DFT results

Task: estimate the DFT (LDA) result for Cd2HgSe2Te [P3m1].
Answer: E_f -0.36 eV atom⁻¹

Task: estimate the DFT-r2SCAN result for tetragonal Ru-Mn compound Ru5Mn3 [#139] (remark: not the ground state; doubtful).
Answer: density of states within about 0.2 eV of the Fermi energy 0.951 states/eV per atom, spin polarization near the Fermi level 8.61 %, G_VRH 80.22 GPa, Hill-averaged Young's modulus 211.3 GPa, C11 281.9 GPa and C12 128.4 GPa